Computed values

* a-InGaO (In:Ga = 3:1), O atom (bonded to 1 In and 2 Ga; to 2 In and 2 Ga without the defect; 2.85 Å from the defect) at interstitial H (charge -1; as H on metal; nearest metals Ga at 1.5 Å, In at 2.3 Å, In at 2.5 Å, In at 3.3 Å and Ga at 3.4 Å): LAK on r2SCAN geometries (remark: such values missed their lab check; a learned potential made the glass; usually not the lowest form at this charge; includes a lasting rearrangement of the glass) quadrupole coupling C_Q of ¹⁷O 4.22 MHz
* a-InGaZnO4 (cooling rate 270 K/ps), O atom (bonded to 1 Ga and 2 Zn; to 2 Ga and 2 Zn without the defect; 3.25 Å from the defect) at an O vacancy (charge 0; the missing O was bonded to 1 In, 1 Ga and 1 Zn; nearest metals Zn at 1.3 Å, Ga at 2.0 Å, In at 2.4 Å, Ga at 3.2 Å and Ga at 3.5 Å): LAK on r2SCAN geometries (remark: such values missed their lab check; a learned potential made the glass) quadrupole coupling C_Q of ¹⁷O 4.73 MHz
* a-InZnO (In:Zn = 5:1), O atom (of a hydroxyl; neighbours In at 2.13 Å (which has 6 O), In at 2.42 Å (5 O), In at 2.50 Å (6 O), In at 2.62 Å (5 O); H at 1.014 Å; 1.01 Å from the defect) at interstitial H (charge -1; as a hydroxyl; nearest metals In at 2.5 Å, In at 2.6 Å, In at 2.6 Å, In at 2.7 Å and In at 3.0 Å): HSE06 on r2SCAN geometries (remark: such values missed their lab check; a learned potential made the glass; it may ionize in a larger cell; metals trap two of the electrons, and in HSE06 such forms are almost never as stable as charge +1; includes a lasting rearrangement of the glass) quadrupole coupling C_Q of ¹⁷O -3.97 MHz, field-gradient asymmetry η 0.19
* amorphous In-Ga-Zn-O (In:Ga:Zn = 5:1:6), O atom (bonded to 1 In and 2 Zn at 1.89 to 2.09 Å), no defects, quench #3: HSE06 on r2SCAN geometries (remark: such values missed their lab check; a learned potential made the glass) quadrupole coupling C_Q of ¹⁷O 5.03 MHz
* amorphous Ga2O3, O atom (bonded to 3 Ga at 1.80 to 2.14 Å) (the lower in coupling of 2 such), no defects, quench #4: LAK on r2SCAN geometries (remark: such values missed their lab check; a learned potential made the glass) quadrupole coupling C_Q of ¹⁷O 4.66 MHz
* amorphous In2O3, O atom (bonded to 4 In; 2.71 Å from the defect) at an O vacancy holding one H (charge +1; as H on metal; the missing O was bonded to 4 In; nearest metals In at 2.0 Å, In at 2.1 Å, In at 2.4 Å, In at 2.4 Å and In at 3.7 Å): HSE06 on r2SCAN geometries (remark: such values missed their lab check; a learned potential made the glass) quadrupole coupling C_Q of ¹⁷O 2.21 MHz
* a-InZnO (In:Zn = 1:1), O atom (bonded to 2 In and 2 Zn at 1.95 to 2.17 Å), no defects, quench #2: r2SCAN with semicore states (remark: such values missed their lab check; a learned potential made the glass) quadrupole coupling C_Q of ¹⁷O 1.77 MHz
* amorphous In-Ga-Zn-O (In:Ga:Zn = 5:1:3), O atom (bonded to 1 Ga and 3 Zn; 3.98 Å from the defect) at interstitial H (charge -1; as H on metal; nearest metals Zn at 1.7 Å, Zn at 1.8 Å, Zn at 1.9 Å, In at 3.3 Å and In at 3.3 Å): r2SCAN (remark: such values missed their lab check; a learned potential made the glass; usually not the lowest form at this charge) quadrupole coupling C_Q of ¹⁷O 1.98 MHz, field-gradient asymmetry η 0.83
* amorphous In-Ga-Zn-O (In:Ga:Zn = 10:1:1), O atom (bonded to 2 In and 1 Ga at 1.88 to 2.08 Å), no defects, quench #2: r2SCAN (remark: such values missed their lab check; a learned potential made the glass) quadrupole coupling C_Q of ¹⁷O 2.30 MHz, field-gradient asymmetry η 0.26
* amorphous In-Ga-Zn-O (In:Ga:Zn = 4:1:1), O atom (bonded to 4 In; 3.75 Å from the defect) at interstitial H (charge +1; as a hydroxyl; nearest metals In at 2.7 Å, In at 2.8 Å, In at 2.9 Å, In at 3.0 Å and In at 3.1 Å): HSE06 on r2SCAN geometries (remark: such values missed their lab check; a learned potential made the glass; includes a lasting rearrangement of the glass) quadrupole coupling C_Q of ¹⁷O -2.25 MHz
* a-InGaO (In:Ga = 1:1), O atom (bonded to 3 In and 1 Ga; 3.01 Å from the defect) at interstitial H (charge +1; as a hydroxyl; nearest metals Ga at 2.4 Å, In at 2.6 Å, Ga at 2.9 Å, In at 3.0 Å and In at 3.2 Å): HSE06 on r2SCAN geometries (remark: such values missed their lab check; a learned potential made the glass) quadrupole coupling C_Q of ¹⁷O 2.28 MHz
* amorphous In-Ga-Zn oxide (In:Ga:Zn = 1:3:2), O atom (bonded to 1 In, 2 Ga and 1 Zn; 3.67 Å from the defect) at an O vacancy (charge +2; the missing O was bonded to 2 In, 1 Ga and 1 Zn; nearest metals In at 2.1 Å, Ga at 2.2 Å, Zn at 2.5 Å, Zn at 3.6 Å and In at 3.6 Å): r2SCAN (remark: such values missed their lab check; a learned potential made the glass) quadrupole coupling C_Q of ¹⁷O 2.55 MHz, field-gradient asymmetry η 0.74
* amorphous In-Ga-Zn-O (In:Ga:Zn = 4:2:3), O atom (bonded to 3 Zn; to 1 Ga and 3 Zn without the defect; 3.91 Å from the defect) at interstitial H (charge -1; as a hydroxyl; nearest metals Zn at 2.4 Å, Zn at 2.6 Å, Ga at 2.7 Å, In at 2.8 Å and In at 2.8 Å): r2SCAN (remark: such values missed their lab check; a learned potential made the glass; metals trap two of the electrons, and in HSE06 such forms are almost never as stable as charge +1) quadrupole coupling C_Q of ¹⁷O 4.09 MHz, field-gradient asymmetry η 0.59
* amorphous In-Ga-Zn-O (In:Ga:Zn = 2:1:2), O atom (bonded to 1 In, 1 Ga and 1 Zn at 1.85 to 2.17 Å), no defects, quench #3: r2SCAN (remark: such values missed their lab check; a learned potential made the glass) quadrupole coupling C_Q of ¹⁷O 4.62 MHz, field-gradient asymmetry η 0.37
* amorphous In-Ga-Zn-O (In:Ga:Zn = 1:1:2), O atom (bonded to 2 In and 2 Zn; 3.86 Å from the defect) at an O vacancy (charge 0; the missing O was bonded to 2 In and 1 Ga; nearest metals In at 2.0 Å, In at 2.4 Å, Ga at 2.6 Å, Zn at 3.1 Å and In at 3.8 Å): HSE06 on r2SCAN geometries (remark: such values missed their lab check; a learned potential made the glass) quadrupole coupling C_Q of ¹⁷O 3.34 MHz
* a-InZnO (In:Zn = 1:5), O atom (bonded to 1 In and 3 Zn; 3.47 Å from the defect) at interstitial H (charge -1; as H on metal; nearest metals Zn at 1.6 Å, Zn at 1.7 Å, Zn at 2.7 Å, Zn at 2.7 Å and Zn at 2.8 Å): r2SCAN (remark: such values missed their lab check; a learned potential made the glass; usually not the lowest form at this charge) quadrupole coupling C_Q of ¹⁷O -2.29 MHz, field-gradient asymmetry η 0.26